Computed values

formula, case, functional, remark, result
the aqueous cleavage of the Si-N bond of Si(OH)3-NHSi(NH2)3 (a cluster model of silicon nitride) by water (helped by H3PO4), "3 further explicit waters, etchant at 1 mol/L, associative path", PBE0-D3(BJ)/SMD//B3LYP-D4, this method missed its lab check; the change with temperature is unreliable; ωB97M-V's Si-N barriers are far below those from measured etch rates, "log10 k (Eyring, per bond, k in s⁻¹, 80 °C, 1 M etchant) 2.7; log10 k (Eyring, per bond, k in s⁻¹, 160 °C, 1 M etchant) 4.6"
"Si(OH)₃-Si(OH)₃ as a silicon cluster model, Si-Si bond oxidized by H₂O₂(aq)", "3 additional explicit water molecules, 1 M etchant, stepwise oxidation", PBE0-D3(BJ)/SMD//B3LYP-D4, this method missed its lab check; the change with temperature is unreliable, "log10 k (Eyring, per bond, k in s⁻¹, 80 °C, 1 M etchant) 0.2"
hydrolysis of the Si-H bond of SiH(GeH₃)₂-H (a cluster model of SiGe) by water assisted by H₃PO₄ in aqueous solution, "adduct-free direct pathway, 1 M etchant, 3 added explicit waters", PBE0-D3(BJ)/SMD//B3LYP-D4, this method missed its lab check; the change with temperature is unreliable, "log10 k (Eyring, per bond, k in s⁻¹, 80 °C, 1 M etchant) -7.6; log10 k (Eyring, per bond, k in s⁻¹, 160 °C, 1 M etchant) -5.6"
wet-etch step in which aqueous HF₂⁻ breaks the Si-O bond of the SiO₂ cluster model Si(OSiH₃)(OH)₂-OSiH₃, "1 extra explicit H2O, 1 M etchant, associative mechanism", PBE0-D3(BJ)/SMD//B3LYP-D4, this method missed its lab check; the change with temperature is unreliable; with so few waters the barrier may be far off, "log10 k (Eyring, per bond, k in s⁻¹, 80 °C, 1 M etchant) 4.3"
wet-etch step in which aqueous OH⁻ breaks the Si-O bond of the SiO₂ cluster model Si(OSiH₃)(OH)₂-OSiH₃, "with 4 extra explicit water molecules and 1 M etchant, via an associative route", LC-ωPBE-D3(BJ)/SMD//B3LYP-D4, this method missed its lab check; the change with temperature is unreliable, "log10 k (Eyring, per bond, k in s⁻¹, 80 °C, 1 M etchant) 2.3"
aqueous-phase hydrolysis of the In-As linkage by H₃O⁺ in the In(OH)₂(H₂O)-AsH₂ cluster representing InAs, "4 additional explicit water molecules, 1 M etchant, hydrolysis", ωB97M-V/C-PCM//B3LYP-D4, "this method missed its lab check; the change with temperature is unreliable; the metal has fewer neighbors than in many solids, so may react far more easily than its film; the metal may hold too few waters; ωB97M-V's barriers on metals are below measured ones", "log10 k (Eyring, per bond, k in s⁻¹, 80 °C, 1 M etchant) -3.9; log10 k (Eyring, per bond, k in s⁻¹, 160 °C, 1 M etchant) -0.7"
O-O-bond-conserving cleavage of the Si-N bond of Si(NH₂)₃-N(SiH₃)₂ by H₂O₂ in water (cluster model of silicon nitride), "with 3 extra explicit water molecules and 1 M etchant, via an associative route", r2SCAN-D4/SMD//B3LYP-D4, "this method missed its lab check; the change with temperature is unreliable; probably overstates the barrier, as another protonated group would leave first; rough, as its top isn't a saddle; ωB97M-V's Si-N barriers are far below those from measured etch rates", "log10 k (Eyring, per bond, k in s⁻¹, 80 °C, 1 M etchant) 1.7"
Ti–N bond cleavage in TiF₃-NHTi(OH)₃ (a cluster model of the oxidized titanium nitride surface) by F⁻ in aqueous solution, "3 additional explicit water molecules, 1 M etchant, pathway in which the metal first binds the incoming group", LC-ωPBE-D3(BJ)/SMD//B3LYP-D4, "this method missed its lab check; the change with temperature is unreliable; the metal has fewer neighbors than in many solids, so may react far more easily than its film; the metal may hold too few waters; ωB97M-V's barriers on metals are below measured ones; forms with a further bridge, which can be much lower, were left out", "log10 k (Eyring, per bond, k in s⁻¹, 80 °C, 1 M etchant) 7.5"
hydrolysis of the Si–O bond in the SiO₂ cluster model Si(OSiH₃)F₂-OSiH₃ by H2O in aqueous solution, "microsolvated by 4 additional waters, in pure water, associative channel", PBE0-D3(BJ)/SMD//B3LYP-D4, this method missed its lab check; the change with temperature is unreliable, log10(k_Eyring/s⁻¹) per bond at 80 °C in pure water 3.9; log10(k_Eyring/s⁻¹) per bond at 160 °C in pure water 3.7
H₂SO₄-mediated In–O bond scission in the In₂O₃ model cluster In(OH)₂(H₂O)-OIn(OH)₂(H₂O) in water, "3 additional explicit water molecules, 1 M preassociated etchant, incoming ligand binds to the metal first", ωB97M-V/C-PCM//B3LYP-D4, "this method missed its lab check; the change with temperature is unreliable; the metal has fewer neighbors than in many solids, so may react far more easily than its film; the metal may hold too few waters; ωB97M-V's barriers on metals are below measured ones; forms with a further bridge, which can be much lower, were left out", log10(k_Eyring/s⁻¹) per bond at 80 °C with 1 mol/L pre-associated etchant 5.3; log10(k_Eyring/s⁻¹) per bond at 160 °C with 1 mol/L pre-associated etchant 6.7
aqueous oxidation of the Si-H bond of Si(CH3)3-H (a cluster model of hydrogen-rich SiC or SiCO) by HO2⁻, "3 additional explicit water molecules, 1 M etchant, stepwise oxidation", ωB97M-V/C-PCM//B3LYP-D4, this method missed its lab check; the change with temperature is unreliable, "log10 k (Eyring, per bond, k in s⁻¹, 80 °C, 1 M etchant) -3.9"
Si–N bond cleavage in SiF₃-NHSiH₃ (silicon nitride cluster model) via acid hydrolysis with aqueous H₃O⁺, "1 extra explicit H2O, 1 M etchant, associative mechanism", LC-ωPBE-D3(BJ)/SMD//B3LYP-D4, this method missed its lab check; the change with temperature is unreliable; with so few waters the barrier may be far off; ωB97M-V's Si-N barriers are far below those from measured etch rates, "log10 k (Eyring, per bond, k in s⁻¹, 80 °C, 1 M etchant) 3.4; log10 k (Eyring, per bond, k in s⁻¹, 160 °C, 1 M etchant) 4.1"
the aqueous cleavage of the Si-H bond of Si(OSiH3)(SiH3)2-H (a cluster model of silicon's native oxide) by F⁻ with NH4⁺, "3 further explicit waters, etchant at 1 mol/L, its parts already together, associative path", ωB97M-V/C-PCM//B3LYP-D4, this method missed its lab check; the change with temperature is unreliable, log10(k_Eyring/s⁻¹) per bond at 80 °C with 1 mol/L pre-associated etchant 0.1
aqueous cleavage of the Si-H bond of Si-H on the dimer of a nine-atom cage cut from Si(100) and capped with H (a cluster model of silicon) by HF2⁻ with NH4⁺, "extra explicit H2O: 3, etchant: 1 mol/L, preassociated, mechanism: associative", LC-ωPBE-D3(BJ)/SMD//B3LYP-D4, this method missed its lab check; the change with temperature is unreliable, log10(k_Eyring/s⁻¹) per bond at 80 °C with 1 mol/L pre-associated etchant -7.2
aqueous cleavage of the Si-O bond of Si(OH)2-O in the ring Si(OH)2O(SiH2O)4 (a cluster model of SiO2) by F⁻ with NH4⁺, "extra explicit H2O: 3, etchant: 1 mol/L, preassociated, mechanism: associative", r2SCAN-D4/SMD//B3LYP-D4, this method missed its lab check; the change with temperature is unreliable, log10(k_Eyring/s⁻¹) per bond at 80 °C with 1 mol/L pre-associated etchant 3.8
OH⁻-induced splitting of the Zr–O bond in a water-solvated zirconium silicate cluster (Zr(OSiH₃)₂(OH)-OSiH₃), "3 additional explicit water molecules, 1 M etchant, hydrolysis", r2SCAN-D4/SMD//B3LYP-D4, "this method missed its lab check; the change with temperature is unreliable; the vibrations don't confirm a saddle; the metal has fewer neighbors than in many solids, so may react far more easily than its film; the metal may hold too few waters; ωB97M-V's barriers on metals are below measured ones; forms with a further bridge, which can be much lower, were left out", "log10 k (Eyring, per bond, k in s⁻¹, 80 °C, 1 M etchant) 5.1"
Hf–N bond cleavage in HfF₃-NHHf(OH)₃ (a cluster model of an oxidized hafnium nitride surface) by OH⁻ in aqueous solution, "3 additional explicit water molecules, 1 M etchant, hydrolysis", r2SCAN-D4/SMD//B3LYP-D4, "this method missed its lab check; the change with temperature is unreliable; the metal has fewer neighbors than in many solids, so may react far more easily than its film; the metal may hold too few waters; ωB97M-V's barriers on metals are below measured ones; forms with a further bridge, which can be much lower, were left out", "log10 k (Eyring, per bond, k in s⁻¹, 80 °C, 1 M etchant) 1.1"
breaking of the Si-N bond by F⁻(aq) in silicon nitride modeled as the cluster Si(OH)₃-NHSiH₃, "with 2 extra explicit water molecules and 1 M etchant, via an associative route", LC-ωPBE-D3(BJ)/SMD//B3LYP-D4, this method missed its lab check; the change with temperature is unreliable; ωB97M-V's Si-N barriers are far below those from measured etch rates, "log10 k (Eyring, per bond, k in s⁻¹, 80 °C, 1 M etchant) 3.1"
wet-etch step in which aqueous HF₂⁻ breaks the Ge-O bond of the GeO₂ cluster model Ge(OH)₃-OGe(OH)₃, "with 2 extra explicit water molecules and 1 M etchant, via an associative route", LC-ωPBE-D3(BJ)/SMD//B3LYP-D4, this method missed its lab check; the change with temperature is unreliable, "log10 k (Eyring, per bond, k in s⁻¹, 80 °C, 1 M etchant) 8.1"
"aqueous Sc(OH)F(H₂O)-NHSc(OH)₂(H₂O) + F⁻ reaction (Sc–N cleavage, ScN cluster model)", "3 additional explicit water molecules, 1 M etchant, pathway in which the metal first binds the incoming group", PBE0-D3(BJ)/SMD//B3LYP-D4, "this method missed its lab check; the change with temperature is unreliable; the metal has fewer neighbors than in many solids, so may react far more easily than its film; the metal may hold too few waters; ωB97M-V's barriers on metals are below measured ones; forms with a further bridge, which can be much lower, were left out", "log10 k (Eyring, per bond, k in s⁻¹, 80 °C, 1 M etchant) 5.3"
"the aqueous cleavage of the Si-C bond of SiF3-CH=CH2 (a cluster model of a low-k film, as made or after a plasma) by HF2⁻", "3 further explicit waters, etchant at 1 mol/L, associative path", r2SCAN-D4/SMD//B3LYP-D4, this method missed its lab check; the change with temperature is unreliable, "log10 k (Eyring, per bond, k in s⁻¹, 80 °C, 1 M etchant) 3.0"
Si–Si bond oxidation in SiH(OH)₂-SiH₃ (Si cluster model) by aqueous ClO⁻, "3 additional explicit water molecules, 1 M etchant, stepwise oxidation", r2SCAN-D4/SMD//B3LYP-D4, "this method missed its lab check; the change with temperature is unreliable; only the oxidant's O transfer was searched, and its Cl transfer may be much faster", "log10 k (Eyring, per bond, k in s⁻¹, 80 °C, 1 M etchant) 6.8"
aqueous cleavage of the Si-N bond of Si(OPO(OH)2)(OH)2-NHSiH3 (a cluster model of nitride in phosphoric acid) by HF with H3PO4, "extra explicit H2O: 3, etchant: 1 mol/L, preassociated, mechanism: associative", PBE0-D3(BJ)/SMD//B3LYP-D4, this method missed its lab check; the change with temperature is unreliable; ωB97M-V's Si-N barriers are far below those from measured etch rates, log10(k_Eyring/s⁻¹) per bond at 80 °C with 1 mol/L pre-associated etchant 4.4; log10(k_Eyring/s⁻¹) per bond at 160 °C with 1 mol/L pre-associated etchant 6.0
the aqueous cleavage of the Si-O bond of Si(NH2)3-OSiH3 (a cluster model of silicon oxynitride) by HF2⁻ with NH4⁺, "3 further explicit waters, etchant at 1 mol/L, its parts already together, associative path", r2SCAN-D4/SMD//B3LYP-D4, "this method missed its lab check; the change with temperature is unreliable; probably overstates the barrier, as another protonated group would leave first", log10(k_Eyring/s⁻¹) per bond at 80 °C with 1 mol/L pre-associated etchant -1.3